Simulation summary

Crystal, Space group, System, Theory, Remark, Result
Ti5Co2, C2/c, -, r2SCAN, "doubtful: the average over energy may be far from the value at the Fermi level itself, and can even change the other way", "near-Fermi-level density of states (DOS, window half-width ≈ 0.4 eV) 0.871 states/eV per atom"
monoclinic V₂Sn₂S₅Se₃, Pm, "Cl(Se) (site 2 of 3), 1 in 6", r2SCAN, "doubtful: the cells may differ in a second way, such as a distortion that only some of them made, so their differences needn't come from the stated change", "near-Fermi-level density of states (DOS, window half-width ≈ 0.4 eV) 0.347 states/eV per atom; near-EF spin polarization 73.32 %"
tetragonal Ti₃FeIr₂, P4/mmm, "Mg(Ti) (13-fold site), 16.7% Mg", PBEsol, -, "near-Fermi-level density of states (DOS, window half-width ≈ 0.4 eV) 0.665 states/eV per atom"
rhombohedral Sc₅SeS₄, R3̄m, -, r2SCAN, -, "near-Fermi-level density of states (DOS, window half-width ≈ 0.4 eV) 0.547 states/eV per atom"